{"formula": "chalcopyrite AgInTe₂", "case": "biaxial ε∥ = -0.5%, (100) plane", "xc": "PBEsol", "strain energy Es [meV per atom]": 0.222, "avg. in-plane stress (+ = tension) [GPa]": -0.211}
{"formula": "Ce2PdIn8", "sg": "P4/mmm", "case": "+3% uniaxial strain along [100]", "xc": "PET-OMat-S (machine-learned potential)", "strain energy Es [meV per atom]": 5.658, "σ (uniaxial, tension positive) [GPa]": 2.354}
{"formula": "Ag₅FCl₄", "sg": "#139", "case": "biaxial ε∥ = -1.2%, (001) plane", "xc": "PET-OMAD-S (machine-learned potential)", "strain energy Es [meV per atom]": 1.148, "avg. in-plane stress (+ = tension) [GPa]": -0.779}
{"formula": "CsKMoOF5", "sg": "Imm2", "case": "+1% biaxial strain in the (010) plane", "xc": "SevenNet-l3i5 (machine-learned potential)", "strain energy Es [meV per atom]": 0.121, "avg. in-plane stress (+ = tension) [GPa]": 0.089}